First-principles data

crystal	symmetry	system	theory	C site moment, m(C) [Bohr magnetons]
Co	No. 225	adsorbed atomic C on the (111) surface, unreconstructed, with the B step (close-packed, with a triangular microfacet), on the vicinal (332) surface with terraces 11.3 Å wide, one C per 7.3 Å of step, with C at the step, bonded to 1 Co of the step's foot, 2 Co of the terrace and 2 Co of the step's edge	PBEsol	0.1